{"compound": "BaSr2Zr2SnO9", "space_group": "Cmmm", "method": "DFT (r2SCAN)", "formation energy from the elements [eV per atom]": -3.2}
{"compound": "CdZn6O7", "space_group": "#12", "method": "r²SCAN+D3(BJ)-ATM", "formation energy from the elements [eV per atom]": -1.5}
{"compound": "Nb3Cd", "space_group": "Pm-3n", "method": "DFT (LDA)", "formation energy from the elements [eV per atom]": 0.1}
{"compound": "ordered In0.5Ga0.5Se", "space_group": "#164", "system": "atomically thin sheet, 1 layer", "method": "revPBE+D3(BJ)", "remark": "doubtful: it includes the strain energy of another functional's geometry", "formation energy from the elements [eV per atom]": -0.4}
{"compound": "LaY2LuO6", "space_group": "#156", "method": "SevenNet-l3i5 (machine-learned potential)", "formation energy from the elements [eV per atom]": -3.5}
{"compound": "NiAl3", "space_group": "R-3m", "method": "DFT (PBEsol)", "formation energy from the elements [eV per atom]": -0.2, "experiment": "NiAl3 (orthorhombic, Pnma): formation enthalpy = -0.39 eV/atom (298 K)"}
{"compound": "Hf3S2Se2Te2", "space_group": "#12", "system": "atomically thin sheet, 1 layer", "method": "rev-vdW-DF2", "formation energy from the elements [eV per atom]": -1.2}
{"compound": "Zr3CN2", "space_group": "#182", "method": "MACE-MPA-0 (machine-learned potential)", "formation energy from the elements [eV per atom]": -1.4}
{"compound": "ordered Ga0.5Al0.5", "space_group": "#8", "method": "DFT (PBEsol)", "formation energy from the elements [eV per atom]": 0.0}
{"compound": "SnBiSbTe4", "space_group": "#160", "method": "SevenNet-l3i5 (machine-learned potential)", "remark": "doubtful: it includes the strain energy of another functional's geometry", "formation energy from the elements [eV per atom]": -0.2}
{"compound": "Ba2Bi2O2Se3", "space_group": "#12", "method": "DFT (PBE)", "remark": "doubtful: it includes the strain energy of another functional's geometry", "formation energy from the elements [eV per atom]": -1.6}
{"compound": "Li3VO4", "space_group": "Pmn21", "method": "DFT (PBEsol)", "formation energy from the elements [eV per atom]": -2.4}
{"compound": "Sn3SiGe2C6", "space_group": "#8", "method": "MACE-MPA-0+D3(BJ) (machine-learned potential)", "formation energy from the elements [eV per atom]": 0.5}
{"compound": "Al3P2As", "space_group": "Imm2", "method": "DFT (PBE)", "formation energy from the elements [eV per atom]": -0.6}
{"compound": "BiSbTe3", "space_group": "#11", "system": "atomically thin sheet, 1 layer", "method": "PBE+D3(BJ)", "formation energy from the elements [eV per atom]": -0.1}
{"compound": "AlZrNi2In", "space_group": "#65", "method": "DFT (PBE)", "remark": "doubtful: it includes the strain energy of another functional's geometry", "formation energy from the elements [eV per atom]": -0.3}
{"compound": "B3 magnesium selenide", "method": "DFT (PBE)", "formation energy from the elements [eV per atom]": -1.3, "experiment": "MgSe (phase not stated): formation enthalpy = -65.2 kcal/mol, or -1.41 eV/atom (298 K)"}
{"compound": "AuCu3-type ScIn3", "space_group": "Pm-3m", "method": "PW91", "remark": "doubtful: it includes the strain energy of another functional's geometry", "formation energy from the elements [eV per atom]": -0.3}
{"compound": "TiSnGeSiO8", "space_group": "#1", "method": "MACE-MPA-0 (machine-learned potential)", "formation energy from the elements [eV per atom]": -2.4}
{"compound": "Pd4Se3O", "space_group": "#121", "method": "DFT (PBEsol)", "formation energy from the elements [eV per atom]": -0.3}
{"compound": "CuAlTi2O6", "space_group": "#146", "method": "BLYP", "formation energy from the elements [eV per atom]": -2.7}
{"compound": "titanium(III) nitride", "method": "PET-OMat-S (machine-learned potential)", "formation energy from the elements [eV per atom]": -1.8, "experiment": "formation enthalpy = -338.1 kJ/mol (cubic, 298 K)"}
{"compound": "BaSrHf2O6", "space_group": "#123", "method": "MACE-MPA-0+D3(BJ) (machine-learned potential)", "formation energy from the elements [eV per atom]": -3.6}
{"compound": "Nb4CN", "space_group": "#11", "method": "PET-OMAD-S (machine-learned potential)", "formation energy from the elements [eV per atom]": -0.8}